According to r2SCAN meta-GGA, Ge1 Si3 Ta1 Ti1 (C222) has a lattice constant a of 4.848 Å, a lattice constant b of 8.402 Å, a lattice constant c of 8.628 Å, a density of 7.289 g/cm³, a mean distance to the nearest neighbour of 2.535 Å and a shortest distance from Ti to its first shell of neighbours of 2.563 Å. According to DFT (PBE), As2 O7 Zn2 (C2/m) (+1.2% isotropic strain within the (010) plane) has a lattice constant a of 6.857 Å, a lattice constant b of 8.500 Å, a lattice constant c of 4.934 Å, a density of 4.689 g/cm³, a mean distance to the nearest neighbour of 1.777 Å and a shortest distance from As to its first shell of neighbours of 1.710 Å.